Computed values

crystal  case  theory  remark  lg of the uptake rate on NiSi(010) relative to that on SiO2, at 150 °C
bare NiSi(010), in the setting Pnma, whose b is the shortest axis versus amorphous SiO2 with 4.1 OH per nm²  initial uptake of HfCl4 after the inhibitor butanethiol (100 Pa; a full layer wherever it stays), precursor partial pressure 10 Pa  transition-state theory on r²SCAN+rVV10 (no better than guessing on published processes)  this method missed its lab check on sticking probabilities; first steps on ideal surfaces, not a film's selectivity; one patch of a glass that a learned potential made; the slab has a lower form; this approach missed its lab check on selectivity; uptake on NiSi(010) may be too low  -7.7